Fe5NiPt4 (space group Pmmm)
functional: r2SCAN meta-GGA
rigidity modulus: 81.7 GPa
elastic modulus: 217 GPa
Poisson coefficient: 0.33
ρ_calc: 13.8 g/cm³
inverse volume compressibility: 211 GPa
AU: 0.82

SrCaMgAsP (space group Cmc21)
functional: HSE06 hybrid DFT
calculated Eg^dir: 1.97 eV
calculated band gap with SOC: 1.73 eV

RhPd₉Pt₂ (space group P4/mmm, no. 123)
functional: r2SCAN meta-GGA
Rh 4d orbital occupancy per atom: 8.1
occupied Rh 4d band center relative to the Fermi level: -2.46 eV
Pd 4d orbital occupancy per atom: 9.2
occupied Pd 4d band center relative to the Fermi level: -2.76 eV
Pt 5d orbital occupancy per atom: 9.0
occupied Pt 5d band center relative to the Fermi level: -2.93 eV

LuInO₃ (space group Pnma, no. 62)
functional: r2SCAN meta-GGA
⟨q_Bader⟩(Lu): 2.20 e
⟨q_Bader⟩(In): 1.95 e
⟨q_Bader⟩(O): -1.38 e